Simulation summary

Calculations on tetragonal ordered CdS0.5Te0.5 (space group P4/mmm) with PET-OMat-S (machine-learned potential) yield a formation energy of -0.31 eV/atom.
Calculations on an atomically thin sheet of FeCl2 with WC (remark: doubtful: it includes the strain energy of another functional's geometry) yield a formation energy of -0.75 eV/atom.
Calculations on monoclinic ordered MoSe1.75Te0.25 (space group Pm) with SevenNet-0+D3(BJ) (machine-learned potential) yield a formation energy of -0.69 eV/atom.
Calculations on Ti2SiGe (space group Pmmm) with PBE yield a formation energy of -0.48 eV/atom.
With PBE+D2, we obtain for orthorhombic CrFeBP (space group Pmn21) (remark: doubtful: it includes the strain energy of another functional's geometry) a formation energy of -0.25 eV/atom.
Calculations on rhombohedral ordered MnS0.5Se0.5 (space group R-3m) (spins ferromagnetic) with r2SCAN (remark: doubtful: it includes the strain energy of another functional's geometry) yield a formation energy of -0.93 eV/atom.
Calculations on trigonal Hg3S2Se (space group P-3m1) with PBE (remark: doubtful: it includes the strain energy of another functional's geometry) yield a formation energy of -0.01 eV/atom.
Calculations on orthorhombic Li4Cr3Mn3O12 (space group F222) with PBE+U yield a formation energy of -2.17 eV/atom.
Calculations on tetragonal KYSn2O6 (space group I-42m) with PBEsol yield a formation energy of -2.16 eV/atom.
With SevenNet-0 (machine-learned potential), we obtain for tetragonal ZrSn2GeO8 (space group I-4) a formation energy of -2.01 eV/atom.
With vdW-DF2, we obtain for tetragonal ReMoO6 (space group P4mm) a formation energy of -2.07 eV/atom.
Calculations on an atomically thin sheet of ScCl3 with SevenNet-0 (machine-learned potential) yield a formation energy of -2.25 eV/atom.
With r2SCAN, we obtain for orthorhombic Au4GeSiSb4 (space group Amm2) (remark: doubtful: it includes the strain energy of another functional's geometry) a formation energy of 0.20 eV/atom.
Calculations on orthorhombic Y2ScNb (space group Pmm2) with PBEsol yield a formation energy of 0.23 eV/atom.
With PBE+D3(BJ), we obtain for orthorhombic Cs2Ba2Cl3I3 (space group Pmmm) (remark: doubtful: it includes the strain energy of another functional's geometry) a formation energy of -2.14 eV/atom.
With r2SCAN, we obtain for rhombohedral AuScF4 (space group R-3m) a formation energy of -2.85 eV/atom.